Computed values

When Fe6SiSn2 in P-62m is calculated with PBEsol, the D(E) averaged from about 0.4 eV below to about 0.4 eV above EF is 0.886 states/eV per atom, the electron spin polarization in an energy window around EF is -71.09 %, the highest spin magnetic moment among all atomic sites is 2.301 μ_B, the magnetocrystalline anisotropy per atom (positive favours an easy axis over an easy plane) is -0.087 meV per atom, the MAE per unit volume (positive for easy-axis anisotropy) is -1.042 MJ/m³ and the orbital part of the moment on the most strongly magnetic element is 0.063 μ_B.
When tetragonal PdSi3P4 in I-42m is calculated with TASK, the calculated largest spacing between adjacent energy levels near the Fermi level is 0.657 eV and the calculated HOMO-LUMO gap is 0.657 eV.
When a zinc-for-nickel substitution (ZnNi) in monoclinic Hf3NiSi3 in C2/m (1/6 substitution) is calculated with HSEsol (remark: doubtful: the average over energy may be far from the value at the Fermi level itself, and can even change the other way), the D(E) averaged from about 0.4 eV below to about 0.4 eV above EF is 0.317 states/eV per atom.
When a (11-20) slab of rhombohedral ordered PbS0.2Te0.8 in R-3m (film 9.0 angstroms in thickness) is calculated with PBEsol, the E_vac − E_VBM is 4.75 eV.
We ran rVV10 on trigonal SnBiSe in P3m1 and found that its polycrystalline shear modulus in the Voigt-Reuss-Hill approximation is 17.80 GPa, its polycrystalline Young's modulus (Hill) is 45.42 GPa, its C11 is 73.54 GPa, its C12 is 23.60 GPa, its C13 is 23.20 GPa and its C33 is 36.01 GPa.
We ran r2SCAN on Zn substituting for Al (5-fold site) in YAg2Al2 in Cmme (1 in 12) and found that its D(E) averaged from about 0.4 eV below to about 0.4 eV above EF is 0.472 states/eV per atom.
We ran r2SCAN on a neutral Ge-on-Te antisite (next to 2 Ag, 1 Ge and 3 Sn) in Ag2Sn3GeTe6 in P-1 (36-atom cell) and found that its average outward movement of the atoms coordinating the defect site is -0.221 angstrom and its max. displacement of host atoms is 0.380 angstrom.
When a (010) slab of orthorhombic WCrO4 in Cmmm (film 10.0 angstroms in thickness) is calculated with HSE03 (remark: not the ground state; doubtful: this k-mesh is coarse for a metal), the work function Φ is 4.59 eV.